Computed values

Task: estimate the rigid-ion Morse (force field) result for GeSiO4 (Imm2) (at 7.5 GPa).
Answer: volume per atom 16.8 Å³ per atom

Q: What does GFN1-xTB (tight binding) give for a 2D sheet of NbS4W (uniaxial ΔL/L_0 = +1% along the in-plane direction orthogonal to a shortest lattice vector)?
A: The computed E_gap is 0.00 eV.

Task: estimate the r²SCAN result for a 2D sheet of SeSnTe (remark: doubtful: the gap is so narrow that the bands may be crossed or inverted).
Answer: computed E_gap 0.11 eV

Task: estimate the HSE03 result for a 2D sheet of Br2Fe.
Answer: net magnetic moment μ 1.33 μ_B/atom